Computed values

According to r2SCAN meta-GGA, AlNiCo3Si3 [R3, no. 146] has a bulk elastic modulus of 221 GPa.
According to r2SCAN+rVV10, Rb2ThO3 [Immm] has a crystallographic density Dx of 6.36 g cm⁻³, an E_hull (compound itself excluded from the hull) of 180 meV atom⁻¹ and a cohesive energy of 5.35 eV/atom. As measured, Rb2ThO3 (cubic) has a density of 6.069 g/cm³ (theoretical (X-ray) density).
At the r2SCAN meta-GGA level, InGd3S6 [Pnnm, no. 58] shows a degree of elongation of the equilibrium particle shape of 1.05, a Wulff shape flatness of 1.11, a dominant facet family's share of the equilibrium crystal shape (ECS) area of 29 %, a Wulff-averaged surface energy of 0.79 J/m2, a formation energy E_f of 5 nm NPs of -1.828 eV/atom and an equilibrium morphology sphericity of 0.94.
At the r2SCAN meta-GGA level, GaHf4C2 [Cmcm, no. 63] shows a modulus of rigidity of 118 GPa and an elastic modulus of 288 GPa.